compound & method & elastic modulus C33 [GPa] & elastic modulus C44 [GPa] & elastic modulus C66 [GPa] \\
\hline
hübnerite (WMnO₄) & DFT-LDA & 299 & 75.8 & 68.1 \\